{"compound": "α-Al2O3", "space_group": "R-3c", "system": "La on Al's site next to Si on Al's site, in its lowest form at each charge", "method": "HSE", "remark": "the pair may not be bound; the supercell may bias an open shell's anisotropy; not checked against measurements", "lowest principal value of the force dipole tensor at defect charge q = +2, Fermi level at the top of the valence band (positive when it dilates the crystal) [eV]": 20.6, "elastic dipole P_mid (intermediate eigenvalue, positive for outward expansion of the crystal), charge +2, EF = VBM [eV]": 25.4, "largest principal value of the elastic dipole tensor in charge state +2 with the Fermi level at the VBM (positive for lattice expansion) [eV]": 30.3}
{"compound": "amorphous HfO2 surface at a coverage of 6.7 OH per nm²", "system": "Cl atom (bonded to Nb, and to Hf of the surface) of intact adsorbed NbCl5, coverage 0.84 per nm²", "method": "HSE06 ΔSCF on r2SCAN+rVV10 geometries", "remark": "its lab check passed, but had no case like this; one small patch, and a learned potential made the glass; a bond of the surface opens", "Cl 2p3/2 binding energy (referenced to the vacuum level of the adsorbate-free surface, calibrated to one measured line) [eV]": 203.23}
{"compound": "monolayer MoS2, with one top S in 16 missing", "system": "reaction TiCl4 → TiCl3* + Cl* (dissociative adsorption), 1.40 nm² cell", "method": "r2SCAN+rVV10", "remark": "the saddle may be that of another motion", "ΔZPE‡ (transition state minus adsorbed state) [eV]": 0.00, "ZPE contribution to the saddle-point energy relative to the separated reactants [eV]": 0.02}
{"compound": "4H-SiC", "space_group": "P6_3mc", "system": "B-B pair (B_Si–B_Si), 4H polytype, charge 0, C1 symmetry, local vibrational mode: the 3rd highest of 4, mostly of atoms other than the defect's B and B, in a phonon gap", "method": "r²SCAN", "remark": "its lab check passed, but had no case like this", "harmonic isotope shift for ¹¹B → ¹⁰B at both B atoms of the defect [cm⁻¹]": 1.1}
{"compound": "COOH* on N(CH3)2-precovered Mo(110), 4.5 N(CH3)2 nm⁻²", "system": "1.12 nm² cell", "method": "r2SCAN+rVV10//rev-vdW-DF2", "remark": "the same calculation in rev-vdW-DF2 missed its lab check on clean surfaces; the layer rearranges into a higher form than its reference, and a lower one may exist", "formation energy w.r.t. H2O(g) + CH4(g) + H2(g) [eV]": 1.08, "adsorption energy difference from the bare surface (positive if weaker) [eV]": 0.48}
{"compound": "amorphous In-Zn-O with In:Zn = 2:1", "system": "In atom (with a share of the trapped electrons; neighbours O at 2.13, 2.15, 2.25 and 2.25 Å; nearest metal In at 2.81 Å; 1.94 Å from the defect) at an O vacancy holding one H (charge -1; as H on metal; the missing O was bonded to 3 In and 1 Zn; nearest metals In at 1.9 Å, In at 2.1 Å, In at 2.6 Å, Zn at 2.7 Å and In at 2.9 Å)", "method": "HSE06 ΔSCF on r2SCAN geometries", "remark": "not checked against measurements; a learned potential made the glass; it may ionize in a larger cell; metals trap two of the electrons, and in HSE06 such forms are almost never as stable as charge +1; without the cell's charged background, about 0.2 eV higher per unit of positive charge", "core-electron binding energy shift ΔCEBE of In 3d from the In mean in the defect-free film [eV]": -0.24}
{"compound": "WC", "space_group": "P-6m2", "system": "Sc substituting for W (Sc_W), rich limits set by the pure elements or spontaneous vacancies, ignoring other compounds", "method": "optB86b-vdW on r2SCAN geometries", "remark": "not checked against measurements; may not be converged with the cell's size", "defect formation energy of dissolved Sc, W-rich chemical potentials, bulk Sc reference [eV]": 1.58, "defect formation energy of dissolved Sc, C-rich chemical potentials, bulk Sc reference [eV]": 1.09}
{"compound": "AlN", "system": "Be-Sc pair (Be_Al–Sc_Al), charge 0, spin 1/2, about C1 symmetry, nucleus: Be with 3 N at 1.68 to 1.74 Å, part of the defect, 2.6 Å from the atom with the most spin", "method": "r2SCAN on HSE06 geometries", "⁹Be isotropic hyperfine interaction constant a [MHz]": 1.29, "⁹Be anisotropic hyperfine parameter b (A∥ = a + 2b) [MHz]": -0.48, "beryllium-9 nuclear quadrupole coupling constant (NQCC) [MHz]": 1.96, "Voronoi spin population of the atom [electrons]": 0.003}
{"compound": "aqueous Si-Ge scission with HF as the etching species (Si(GeH3)(OH)2-GeH3 cluster for SiGe)", "system": "2 further explicit waters, etchant at 1 mol/L, associative path", "method": "r2SCAN-D4/SMD//B3LYP-D4", "remark": "this method missed its lab check", "G(reactant complex) − G(separated reactants) at 25 °C [kJ mol⁻¹]": 13.2, "Gibbs free energy of the first transition state (Si-F bond formation and 2 H transfers) relative to the separated reactants at 25 °C [kJ mol⁻¹]": 49.2, "free-energy difference at 25 °C (first intermediate, an adduct, minus separated reactants) [kJ mol⁻¹]": 42.8, "free energy of the second transition state (Si–Ge bond breaking) relative to the isolated reactants at 25 °C [kJ mol⁻¹]": 56.7, "second-intermediate free energy referenced to the free reactants (bond broken, entering group bonded to the centre, 25 °C) [kJ mol⁻¹]": 44.2, "relative free energy of the product complex (PC) at 25 °C, with the sum of the isolated reactants set to zero [kJ mol⁻¹]": -95.1}
{"compound": "homogeneous gas reaction ZrF4 + SiF2 → Zr(SiF3)F3 (bond insertion)", "method": "ωB97X-D3(BJ)", "remark": "a species has a lower isomer", "Hirshfeld charge at the Zr center of the product [e]": 0.93, "Hirshfeld charge at the Si center of the product [e]": 0.40}
{"compound": "reactant complex of the gas-phase oxidative addition Ru(chd)(CO)2 + H2S → RuH(chd)(SH)(CO)2", "system": "singlet; chd: 1,3-cyclohexadiene", "method": "ωB97X-D3(BJ)", "r(S–H) of the scissile bond [Å]": 1.34, "Mayer bond index of the S-H bond that the reaction cleaves": 0.95, "r_Ru–S (bond formed during the reaction) [Å]": 2.40, "Ru-S MBO (bond formed on reaction)": 0.58, "r_Ru–H (bond formed during the reaction) [Å]": 3.11, "Ru-H MBO (bond formed on reaction)": 0.00}
{"compound": "F/Si(110) at a coverage of one F on every top-layer Si atom", "system": "etch step F2(g) → F (on the site's own Si and its neighbour Si) + F (on the site's own Si), with the surface's Si-Si (the named bond) parted (the first reaction of F2 near the Si-Si chain bond of (*Si)(*SiF)SiF2; once the site has reacted with 1 F2), 1.25 nm² cell", "method": "HSE06-D3(BJ)//r2SCAN+rVV10", "remark": "its k-points omit Γ, so the gap may be too wide", "computed electronic band gap of the thin slab prior to the step, with surface states included [eV]": 2.45, "energy of the highest occupied state of the initial slab, referenced to vacuum [eV]": -7.45, "LUMO level of the slab before the etch step (E_vac = 0) [eV]": -4.99, "computed thin-slab band gap including surface states with the products adsorbed [eV]": 2.44}
{"compound": "GaP", "system": "Zn-H pair (Zn_Ga–H_i), charge -1, spin 1/2, about Cs symmetry, nucleus: Ga with 4 P at 2.34 to 2.37 Å and 1 H at 2.54 Å, 3.85 Å from the atom with the most spin, mean of 2 alike", "method": "r2SCAN on HSE06 geometries", "remark": "this charge is never the stable one; the isotropic part lacks core polarization; in a test radical the isotropic part was over 25% off the all-electron value", "gallium-69 contact hyperfine constant [MHz]": 196, "⁶⁹Ga anisotropic hyperfine parameter b (A∥ = a + 2b) [MHz]": 4.09}
{"compound": "OH-terminated amorphous InGaZnO4 (6.9 OH nm⁻²)", "system": "gain peak (mostly the O-H stretch of hydrogen-bonded OH bonded to two Zn) in the infrared difference spectrum (after less before, reacting groups only, field normal to the surface, 20 cm-1 line width) of the step O-MoO2Cl* + H2O → O-MoO2(OH)* + HCl (earlier: MoO2Cl2 binds at O-H and loses Cl as HCl), 1.2 nm² cell", "method": "r2SCAN+rVV10", "remark": "not checked against measurements; one small patch, and a learned potential made the glass; the product may have lower forms", "increase in IIR per cell, reported as one line of the same peak amplitude [km/mol]": 1.8}
{"compound": "amorphous In-Ga oxide (In:Ga = 2:1)", "system": "O atom (bonded to 3 In; 2.93 Å from the defect) at an O vacancy holding one H (charge +1; as H on metal; the missing O was bonded to 1 In and 2 Ga; nearest metals Ga at 1.9 Å, Ga at 2.5 Å, In at 2.6 Å, In at 2.9 Å and Ga at 3.6 Å)", "method": "LAK on r2SCAN geometries", "remark": "such values missed their lab check; a learned potential made the glass", "¹⁷O quadrupolar coupling constant C_Q [MHz]": 4.85}
{"compound": "Li-substituted ZnSe (F-43m, 1.56% Li occupancy on the Zn site, 3.4×10²⁰ cm⁻³)", "system": "periodic array of neutral dopants, at the undoped r2SCAN lattice, no spin-orbit coupling", "method": "r²SCAN", "remark": "not checked against measurements", "p/NA": 1}
{"compound": "ordered Hf0.5Zr0.5O2", "space_group": "Pc", "system": "W-vacancy pair (W_Hf–Vac_O), polar orthorhombic phase, Hf and Zr in alternate (001) planes, charge 0, spin 1, on the O site with 2 Hf and 2 Zr at a mean 2.19 Å, about C1 symmetry, nucleus: W with 6 O at 2.07 to 2.17 Å, part of the defect and with the most spin", "method": "r2SCAN on HSE06 geometries", "remark": "transition-metal guests' couplings missed their lab check; the orbital term is left out, and may be large; the isotropic part lacks core polarization; in a test radical the isotropic part was over 25% off the all-electron value", "anisotropic ¹⁸³W hyperfine coupling constant b (A∥ = a + 2b) [MHz]": 6.13}
{"compound": "one Mn adatom at the triangular-microfaceted B step of the Ru(0001) surface", "method": "transition-state theory on r2SCAN+rVV10 with PBEsol's prefactor", "remark": "this method missed its lab check on barriers; the program warned about an electronic state; the slab's magnetism may be an artefact; the prefactor is assumed, and may be tenfold off", "Γex per path for step descent at 25 °C [s⁻¹]": 0.00021, "Γex per path for step descent at 100 °C [s⁻¹]": 0.36, "Γex per path for step descent at 250 °C [s⁻¹]": 1700, "Γex per path for step descent at 400 °C [s⁻¹]": 190000}
{"compound": "amorphous 1:1:4 indium-gallium-zinc oxide", "system": "O atom (bonded to 2 In and 2 Zn at 1.97 to 2.48 Å), defect-free, quenched sample 6", "method": "LAK on r2SCAN geometries", "remark": "such values missed their lab check; a learned potential made the glass", "¹⁷O quadrupolar coupling constant C_Q [MHz]": 1.66}
{"compound": "Al8Mo3", "space_group": "C2/m", "system": "N-vacancy pair (N_i–Vac_Al), vacancy on the 4i Al site whose nearest neighbor is Al at 2.65 Å, cell with β = 101°", "method": "PBEsol + defect scattering theory", "remark": "not checked against measurements; only the initial slope, as a whole at.% may add far less", "Tr(Δρ0)/(3c) (c → 0) [μΩ cm per at.%]": 1630}
{"compound": "HfFI3 + HI → HfI4 + HF (gas-phase protonolysis)", "method": "transition-state theory with Eckart tunneling on CCSD(T)//ωB97X-D3(BJ)", "remark": "the same calculation in ωB97M-V missed its lab check on rates; its basis overbinds saddles with such heavy atoms, so the barrier is probably too low", "decadic logarithm of the reaction rate constant in cm³ per molecule per second at 100 °C in the high-pressure limit": -19.8, "decadic logarithm of the reaction rate constant in cm³ per molecule per second at 200 °C in the high-pressure limit": -18.6, "decadic logarithm of the reaction rate constant in cm³ per molecule per second at 300 °C in the high-pressure limit": -17.7, "decadic logarithm of the reaction rate constant in cm³ per molecule per second at 400 °C in the high-pressure limit": -17.1}
{"compound": "β-Si3N4(0001) with 6.0 NH2/nm² and 6.0 NH/nm²", "system": "band of the skeletal bend at Si bonded to C, N and two O (mixed with the skeletal bend at CH bonded to two C; the 3rd highest in wavenumber of 3 such; one mode per cell) at the reacting site after the step N-H* + SiPh(OMe)3 → N-SiPh(OMe)2* + MeOH, 1.5 nm² cell", "method": "rev-vdW-DF2", "remark": "not checked against measurements; the product may have lower forms; less sure, as it couples to atoms that were held", "absolute IR intensity A per cell (E-field perpendicular to the surface) [km/mol]": 9.2}
{"compound": "amorphous 2:1:1 indium-gallium-zinc oxide", "system": "O atom (of those within 4 Å) whose 1s level changes most at an O vacancy (charge 0)", "method": "r2SCAN with half a core hole", "remark": "such values missed their lab check; a learned potential made the glass; some sites may ionize in a larger cell; some sites include a lasting rearrangement of the glass", "ΔE_centroid(O K-edge), defect minus pristine at the same atom, mean of 3 sites bonded to 4 In [eV]": -0.18, "centroid shift of the O K-edge X-ray absorption, same atom with versus without the defect, mean over 3 sites bonded to 1 In, 1 Ga and 2 Zn [eV]": -0.08}
{"compound": "PdSi", "space_group": "Pnma", "system": "free-standing [001] NW (diameter 0.93 nm), 28 atoms per repeat, as Pd14Si14", "method": "r²SCAN", "remark": "partly reconstructed from the ideal cut", "N(EF) [states/(eV atom)]": 0.194}
{"compound": "H interstitial near the amorphous HfO2/amorphous In2O3 interface", "system": "0.9 Å into the amorphous In2O3 from interface 1, bonded to 1 O at charge +1, bonded to 1 In at charge -1, Fermi level at the VBM of amorphous In2O3, against H2 molecules", "method": "HISS", "remark": "one site in one model; not checked against measurements", "E_f (q = +1) [eV]": -4.16}
{"compound": "initial complex formed between TiF4 and CH3SH in the gas phase before protolytic cleavage to Ti(CH3S)F3 and HF", "system": "singlet", "method": "ωB97X-D3(BJ)", "r_H–F (bond formed during the reaction) [Å]": 2.96, "H-F MBO (bond formed on reaction)": 0.00}
{"compound": "ZnO", "system": "Ni interstitial (Ni_i), charge +2, 2 unpaired electrons, no free-carrier scattering, 1e20 defects/cm³", "method": "HSE06 (partly with r2SCAN force constants) + T-matrix and Boltzmann transport", "remark": "the same calculation in r2SCAN missed its lab check on dopants that give free carriers; the defect's scattering is probably a little low; leaves out scattering by the defect's spin or reorientation", "⟨τph-def⁻¹⟩ at 1.5 THz (IFC perturbation only) [ns⁻¹]": 2.9, "⟨τph-def⁻¹⟩ at 2 THz (IFC perturbation only) [ns⁻¹]": 23, "⟨τph-def⁻¹⟩ at 3 THz (IFC perturbation only) [ns⁻¹]": 76, "⟨τph-def⁻¹⟩ at 4 THz (IFC perturbation only) [ns⁻¹]": 98}
{"compound": "HfO2/GaAs(110) interface with a nearby arsenic vacancy", "system": "0.9 Å into the GaAs from interface 1, the upper (110) face of GaAs against HfO2, at a site bonded to 3 Ga + 1 Hf, Fermi level at the VBM of GaAs, against grey As", "method": "r²SCAN", "remark": "one site in one model; includes a wider rearrangement of the stack; not converged with the cell's size; not checked against measurements", "E_f (q = +1) [eV]": 1.74, "E_f (q = 0) [eV]": 2.26, "E_f (q = -1) [eV]": 2.52}
{"compound": "rutile (TiO2)", "system": "Ir substituting for Ti (Ir_Ti), charge +1, spin 1, about D2h symmetry, nucleus: O with 3 Ti at 1.88 to 1.99 Å, 5.39 Å from the atom with the most spin, mean of 4 alike", "method": "r2SCAN on HSE06 geometries", "remark": "the sign means little, as η is near 1", "¹⁷O quadrupolar coupling constant CQ [MHz]": 1.41}
{"compound": "single Pt_Ti substitution 4.2 Å below the (100) surface of TiN", "method": "BEEF-vdW on rescaled rev-vdW-DF2 geometries", "remark": "the same calculation in rev-vdW-DF2 missed its lab check on pure metals", "substitutional formation energy E_form (Pt supplied by solid platinum, Ti removed to solid titanium) [eV]": 7.27}
{"compound": "gaseous LiBr", "system": "name: lithium bromide", "method": "binary-encounter-Bethe (BEB) theory on G0W0 levels//ωB97X-D3(BJ)", "remark": "not checked against measurements", "total electron impact ionisation cross-section at 70 eV [Å²]": 7.40, "total electron impact ionisation cross-section at 100 eV [Å²]": 6.66, "total electron impact ionisation cross-section at 200 eV [Å²]": 4.76, "total electron impact ionisation cross-section at 500 eV [Å²]": 2.58, "total electron impact ionisation cross-section at 1000 eV [Å²]": 1.52}
{"compound": "decomposition of surface-bound SiH2Cl2 to surface-bound SiHCl2 and H on Si-terminated PtSi(011) (b < a < c) bearing an Cl precoverage of 6.3 per nm²", "system": "1.58 nm² cell", "method": "rev-vdW-DF2", "remark": "the surface itself rearranges", "Si-H separation at the saddle point for the dissociating bond [Å]": 1.77, "ν‡ (magnitude of the imaginary frequency, fixed slab) [cm⁻¹]": 117, "net atomic Bader charges summed over the adsorbate in the transition state [e]": 0.16, "zero-point energy contribution to the forward activation barrier [eV]": -0.04}